The initial uptake of bis(hexafluoroacetylacetonato)copper with no inhibitor on bare Cu(111) versus amorphous SiO2 with 4.1 OH per nm² (precursor at 10 Pa) was studied in transition-state theory on r2SCAN+rVV10 (no better than guessing on published processes) (remark: this method missed its lab check on sticking probabilities; first steps on ideal surfaces, not a film's selectivity; one patch of a glass that a learned potential made; the slab has a lower form; this approach missed its lab check on selectivity; uptake on Cu(111) may be too high), where its log10 of the ratio of the uptake rate on Cu(111) to that on SiO2 at 250 °C equals 2.9 and its log10 of the ratio of the uptake rate on Cu(111) to that on SiO2 at 350 °C equals 2.6.